CoRuPd₂Si₂ (space group P-4m2)
functional: DFT-PBEsol
mean atomic volume: 13 Å3/atom

Cd6SeSTe4 (space group C2), on the lattice of Hg6SeSTe4
functional: hybrid DFT (HSE06)
theoretical band gap E_g: 0.4 eV

MnAl₃ (space group Pm-3m), under an applied pressure of 12 GPa
functional: hybrid DFT (HSE06)
density of electronic states g(E) within roughly 0.2 eV on either side of the Fermi level: 0.299 states/eV per atom
DOS spin polarization near E_F: 9.26 %
maximum local spin moment: 3.811 μ_B

Zr₂GeN (space group P6₃/mmc)
functional: TM
density of electronic states g(E) within roughly 0.2 eV on either side of the Fermi level: 0.403 states/eV per atom

AuSb2 (space group Pnnm), on the lattice of PdSb2
functional: DFT-PBEsol
lowest zone-centre optic mode frequency (negative when imaginary): 33.65 1/cm

ZnSiO3 (space group R3c)
functional: MACE-MPA-0+D3(BJ) (machine-learned potential)
formation energy from the elements: -2.2 eV atom⁻¹
measured: ZnSiO3 (phase not stated): formation enthalpy -1260 kJ/mol (298 K)

Au (space group Fm-3m), (111) plane strained biaxially by -3%
functional: DFT-PBEsol
room-temperature resistivity: 2 micro-ohm cm
measured: unstrained Au (fcc, Fm-3m): resistivity 2.2 μΩ cm (293 K)

Na₂PbSe₂O₈ (space group R-3m)
functional: DFT (r2SCAN)
remark: without LO-TO splitting
highest optical phonon frequency at Γ: 880 1/cm

Rb2CaThSe4 (space group P2/m)
functional: PET-MAD-S 1.6+D3(BJ) (machine-learned potential)
polycrystalline shear modulus in the Voigt-Reuss-Hill approximation: 24.95 GPa
Young's modulus (Voigt–Reuss–Hill average): 60.83 GPa
Poisson's ratio (Voigt–Reuss–Hill average): 0.219
longitudinal wave speed c_L in a polycrystal: 3.743 km/s
polycrystalline shear wave velocity: 2.244 km/s
Debye temperature (elastic): 233.3 K

SrP₂O₆ (space group C2/m)
functional: r2SCAN+D3(BJ)-ATM
formation energy from the elements: -2.3 eV atom⁻¹
measured: SrP2O6 (phase not stated): formation enthalpy -587.5 kcal/mol (derived from vapour pressure data, Knudsen effusion)

Co₃TlAl₂ (space group P4/mmm)
functional: HSE12
mean atomic volume: 13 Å3/atom

BeOsGe (space group I4mm)
functional: N12
lowest zone-centre optic mode frequency (negative when imaginary): 182.9 1/cm
mean clamped-ion dielectric constant: 17.71
polarization-averaged long-wavelength refractive index: 4.208